Calculated properties

Crystal	Theory	Remark	Index of refraction (n) for 633 nm light
glassy Si82N12O6 (2.374 g/cc)	r²SCAN with HSE06's shift	a learned potential made the glass; this method failed a lab check: refractive index	3.694
amorphous Zn57In18Ga17Sn8 oxide	r²SCAN with HSE06's shift	a learned potential made the glass	2.055